Calculated properties

## P (Cmce, #64), A17 structure with a shortest and b longest, pulled along [010], remaining stresses zero
r²SCAN+rVV10 results
remark: past the first instability in r2SCAN+rVV10
spacing of the P-P neighbours stretched most by the load at 7.5% strain in tension: 2.255 angstrom
spacing of the P-P neighbours stretched most by the load at 10% strain in tension: 2.256 angstrom
spacing of the P-P neighbours stretched most by the load at 12.5% strain in tension: 2.256 angstrom
spacing of the P-P neighbours stretched most by the load at 15% strain in tension: 2.255 angstrom